DFT-LDA predicts that the (0001) surface of Ir3Rh (P63/mmc) (4.4 Å film) has a work function φ of 5.41 eV.